| compound | space group | method | result |
|---|---|---|---|
| Al15 Ba2 Mg2 | R-3m | DFT (r2SCAN) | unscreened plasma energy of free electrons 4.68 eV; least unscreened plasma energy over polarisations 4.40 eV; lowest plasmon 12.74 eV; plasmonic quality −ε1/ε2 at 633 nm 0.86; sunlight absorbed by an opaque piece 21 %; daylight through a 10 nm film 13 % |
| Ag1 Ba2 In4 Pt3 | P-4m2 | DFT (r2SCAN) | unscreened plasma energy of free electrons 3.93 eV; least unscreened plasma energy over polarisations 3.05 eV; lowest plasmon 10.37 eV; plasmonic quality −ε1/ε2 at 633 nm 0.49; sunlight absorbed by an opaque piece 37 %; daylight through a 10 nm film 33 % |
| Sr2IrPd3Sn4 | P-4m2 | DFT (r2SCAN) | unscreened plasma energy of free electrons 4.48 eV; least unscreened plasma energy over polarisations 2.56 eV; lowest plasmon 12.20 eV; plasmonic quality −ε1/ε2 at 633 nm 0.88; sunlight absorbed by an opaque piece 36 %; daylight through a 10 nm film 42 % |
| Au6 Bi1 Sn1 | Pmm2 | DFT (r2SCAN) | unscreened plasma energy of free electrons 5.25 eV; least unscreened plasma energy over polarisations 4.72 eV; lowest plasmon 11.29 eV; plasmonic quality −ε1/ε2 at 633 nm 0.55; sunlight absorbed by an opaque piece 30 %; daylight through a 10 nm film 19 % |
| Al5 Co2 La1 | Immm | DFT (r2SCAN) | unscreened plasma energy of free electrons 4.13 eV; least unscreened plasma energy over polarisations 3.19 eV; lowest plasmon 14.94 eV; sunlight absorbed by an opaque piece 44 %; daylight through a 10 nm film 27 %; width of hyperbolic range 0.00 eV |
| Hg2 Pt1 | P4/mmm | DFT (r2SCAN) | unscreened plasma energy of free electrons 6.47 eV; least unscreened plasma energy over polarisations 5.57 eV; plasmonic quality −ε1/ε2 at 633 nm 0.35; sunlight absorbed by an opaque piece 37 %; daylight through a 10 nm film 42 %; width of hyperbolic range 0.14 eV |
| C2 Ga3 N1 Zr6 | C2/m | DFT (r2SCAN) | unscreened plasma energy of free electrons 3.37 eV; least unscreened plasma energy over polarisations 1.63 eV; lowest plasmon 16.10 eV; sunlight absorbed by an opaque piece 45 %; daylight through a 10 nm film 23 %; width of hyperbolic range 0.00 eV |
| Ag3 Ir1 Sc4 | R-3m | DFT (r2SCAN) | unscreened plasma energy of free electrons 4.22 eV; least unscreened plasma energy over polarisations 3.90 eV; lowest plasmon 11.74 eV; plasmonic quality −ε1/ε2 at 633 nm 0.31; sunlight absorbed by an opaque piece 43 %; daylight through a 10 nm film 46 % |